Computed values

[r²SCAN] B-Ta2O5 (space group C2/c), Ti on Ta's site: nearest-neighbor Ti-O distance (charge state -2) = 1.85 angstrom, Ti displacement from the ideal lattice site, charge state -2 = 0.02 angstrom
[HSE06] ZnInGaO4 (space group R3m), Ti on Zn's site: nearest-neighbor Ti-O distance (charge state +2) = 1.84 angstrom, Ti displacement from the ideal lattice site, charge state +2 = 0.06 angstrom
[r²SCAN] α-quartz germanium dioxide (space group P3121), titanium-on-germanium substitution (remark: this charge state isn't settled): nearest-neighbor Ti-O distance (charge state +3) = 1.77 angstrom, Ti displacement from the ideal lattice site, charge state +3 = 1.29 angstrom, nearest-neighbor Ti-O distance (charge state +1) = 1.77 angstrom, Ti displacement from the ideal lattice site, charge state +1 = 0.19 angstrom, nearest-neighbor Ti-O distance (charge state 0) = 1.81 angstrom, Ti displacement from the ideal lattice site, charge state 0 = 0.05 angstrom
[HSE06] hafnon (hafnium silicate), titanium-on-hafnium substitution (remark: this charge state isn't settled): nearest-neighbor Ti-O distance (charge state +2) = 1.89 angstrom, Ti displacement from the ideal lattice site, charge state +2 = 0.30 angstrom, nearest-neighbor Ti-O distance (charge state 0) = 2.04 angstrom, Ti displacement from the ideal lattice site, charge state 0 = 0.00 angstrom, nearest-neighbor Ti-O distance (charge state -1) = 2.12 angstrom, Ti displacement from the ideal lattice site, charge state -1 = 0.00 angstrom
[DD-RSH-CAM] α-tellurium dioxide (space group P41212), interstitial titanium (remark: this charge state isn't settled): nearest-neighbor Ti-O distance (charge state +4) = 1.71 angstrom, nearest-neighbor Ti-O distance (charge state +2) = 1.78 angstrom, nearest-neighbor Ti-O distance (charge state 0) = 1.75 angstrom
[DD-RSH-CAM] rhombohedral yttrium oxyfluoride, titanium-on-yttrium substitution: nearest-neighbor Ti-O distance (charge state +1) = 1.82 angstrom, Ti displacement from the ideal lattice site, charge state +1 = 0.58 angstrom, nearest-neighbor Ti-O distance (charge state 0) = 1.95 angstrom, Ti displacement from the ideal lattice site, charge state 0 = 0.33 angstrom, nearest-neighbor Ti-O distance (charge state -1) = 2.26 angstrom, Ti displacement from the ideal lattice site, charge state -1 = 0.04 angstrom
[r²SCAN] HfZrO4 (space group Cmmm), Ti on Hf's site (remark: this charge state isn't settled): nearest-neighbor Ti-O distance (charge state +1) = 1.86 angstrom, Ti displacement from the ideal lattice site, charge state +1 = 0.19 angstrom
[r²SCAN] B4 zinc oxide, interstitial titanium (remark: this charge state isn't settled): nearest-neighbor Ti-O distance (charge state +4) = 1.82 angstrom, nearest-neighbor Ti-O distance (charge state +3) = 1.86 angstrom
[r²SCAN] sapphire (alumina), interstitial titanium (remark: the guest may have taken a host atom's site): nearest-neighbor Ti-O distance (charge state +4) = 1.82 angstrom, nearest-neighbor Ti-O distance (charge state +3) = 1.91 angstrom
[r²SCAN] polar orthorhombic zirconia, interstitial titanium: nearest-neighbor Ti-O distance (charge state +4) = 1.89 angstrom, nearest-neighbor Ti-O distance (charge state +3) = 1.92 angstrom, nearest-neighbor Ti-O distance (charge state +2) = 1.94 angstrom, nearest-neighbor Ti-O distance (charge state +1) = 1.96 angstrom, nearest-neighbor Ti-O distance (charge state 0) = 2.03 angstrom
[r²SCAN] monoclinic HfO2 (space group P21/c), interstitial Ti: nearest-neighbor Ti-O distance (charge state +4) = 1.83 angstrom, nearest-neighbor Ti-O distance (charge state +1) = 2.02 angstrom, nearest-neighbor Ti-O distance (charge state -1) = 2.05 angstrom, nearest-neighbor Ti-O distance (charge state -2) = 2.07 angstrom
[r²SCAN+rVV10] alpha-SnO (space group P4/nmm), Ti on Sn's site: nearest-neighbor Ti-O distance (charge state +1) = 1.95 angstrom, Ti displacement from the ideal lattice site, charge state +1 = 0.47 angstrom
[HSE06] ferroelectric lithium niobate, titanium-on-lithium substitution: nearest-neighbor Ti-O distance (charge state 0) = 1.93 angstrom, Ti displacement from the ideal lattice site, charge state 0 = 0.16 angstrom